DFT results

## trigonal HgCd3S3Se (space group P3m1, no. 156)
WC results
mean electron effective mass: 0.06 electron masses

## tetragonal ZrGeO4 (zirconium germanate) (space group P-4m2, no. 115)
LAK results
mean electron effective mass: 0.31 electron masses

## SnHf5N8 (space group R-3m), -3% biaxial strain in the (0001) plane, other dimensions held
PBE results
mean electron effective mass: 0.38 electron masses

## tetragonal Rb3NbO8 (space group I-42m, no. 121), -0.5% equibiaxial strain in (100)
revTPSS results
mean electron effective mass: 2.24 electron masses

## orthorhombic Si2GeO6 (space group C222, no. 21), -2% equibiaxial strain in (100)
PBE+D3(BJ) results
mean electron effective mass: 0.54 electron masses

## ZrGe5N8 (space group R-3m)
rev-vdW-DF2 results
mean electron effective mass: 0.12 electron masses

## tetragonal GeWO5 (space group I4mm, no. 107), under 8 GPa
PBE results
remark: doubtful
mean electron effective mass: 1.07 electron masses

## GaAl3N4 (space group C2/m), -2% biaxial strain in the (001) plane
PBEsol results
mean electron effective mass: 0.30 electron masses

## rhombohedral lanthanum gallate
r2SCAN+D4 results
mean electron effective mass: 0.49 electron masses

## rhombohedral La2GeCl2 (space group R-3m, no. 166)
LDA (VWN) results
mean electron effective mass: 0.34 electron masses

## tetragonal ordered Ge0.1Si0.9 (space group I-4m2, no. 119), +0.8% uniaxial strain parallel to [100]
PBEsol results
mean electron effective mass: 0.26 electron masses

## rhombohedral ordered GaP0.6As0.4 (space group R3m, no. 160)
r²SCAN results
mean electron effective mass: 0.09 electron masses

## trigonal ordered MoS1.5Te0.5 (space group P3m1, no. 156), -3% equibiaxial strain in (0001)
r2SCAN+D3(BJ) results
mean electron effective mass: 0.54 electron masses

## CaHBr (calcium hydride bromide), freestanding sheet
PBE+SOC results
mean electron effective mass: 0.57 electron masses

## monoclinic ordered Ga0.5Al1.5O3 (space group Pm, no. 6)
PBEsol results
mean electron effective mass: 0.43 electron masses

## orthorhombic Al2B4N3As3 (space group Amm2, no. 38)
LAK results
mean electron effective mass: 0.60 electron masses